Calculated properties

According to r2SCAN+rVV10, one Ag atom on suspended single-layer 1H-MoSe2 containing one Mo vacancy (remark: not checked against measurements; the atom falls into the opening, which then holds it; leaving the opening costs more) has a through-plane migration barrier across the sheet from the landing site of 0.00 eV.

According to RPBE//r2SCAN+rVV10, the etch step (*Ge)2GeF2 → the surface without it + GeF2(g) (GeF2 leaving; once the site has reacted with 1 F2) on Si0.5Ge0.5(100)-(2×1), with one F on each dimer atom (1.22 nm² cell) (remark: not checked against measurements; one random arrangement of the alloy) has an energy change of the surface reaction up to the adsorbed products, without desorption of 0.62 eV.